Computed values

r²SCAN+rVV10 run on amorphous Al₂O₃ with 7.2 OH/nm², (cyclopentadienyl)indium adsorbed on a full inhibitor layer of (dimethylamino)trimethylsilane (bound by SiMe3(NMe2) + H* → SiC3H9* + C2H7N; 2.7 per nm²), less one molecule per cell,, lateral cell area: 1.11 nm² (remark: one patch of a glass that a learned potential made; the slab has a lower form) finished: shortest distance from the molecule's In to the surface's O = 3.12 Å, height of the precursor's In above the undisturbed layer's top heavy atom = -2.4 Å, net Bader charge of the adsorbed molecule = 0.09 e